First-principles data

With hybrid DFT (HSE06), we obtain for K₂PbCl₄ (potassium tetrachloroplumbate(II)) (Pbam, orthorhombic) a calculated smallest direct band-gap energy Eg,dir of 4.73 eV.
Calculations on wolframite-type manganese molybdate with hybrid DFT (HSE06) yield a calculated smallest direct band-gap energy Eg,dir of 2.94 eV, a calculated density of 5.19 g/cc and a ΔE vs. competing phases of 28 meV atom⁻¹. When MnMoO4 (α, C2/m) is measured, the density is 4.02 g/cm³.
Calculations on chalcopyrite cadmium silicon arsenide with hybrid DFT (HSE06) yield a calculated smallest direct band-gap energy Eg,dir of 1.51 eV. As measured, it has a band gap of 1.6 eV (chalcopyrite, 298 K).
With hybrid DFT (HSE06), we obtain for HgZn3Te4 (Pmn21) a calculated smallest direct band-gap energy Eg,dir of 1.58 eV and a calculated band-gap energy (incl. SOC) of 1.28 eV.